First-principles data

Compound	Space group	Case	Method	Work function [eV]	measured
osbornite (titanium nitride)	-	(100) surface plane	DFT-LDA	3.19	TiN (Fm-3m): work function = 3.75 eV
SnNbS2	R-3m	(0001) surface	r²SCAN+rVV10	6.21	-